We ran r2SCAN on the complex formed by a vacancy on the O sublattice and substitutional In on the Hf site in m-HfO2 (on the O site with 3 Hf neighbours at a mean 2.08 Å, net spin 0 μB at charge +1 and 1 μB at charge 0) (remark: one charge is never the lowest (negative U); such barriers missed their lab check, and real ones can be far lower) and found that its Marcus capture barrier (electron capture at charge +1) is 0.02 eV.